Calculated properties

[r²SCAN] Co2Cu4AgAl (Pmm2): formation energy from the elements = 0.06 eV atom⁻¹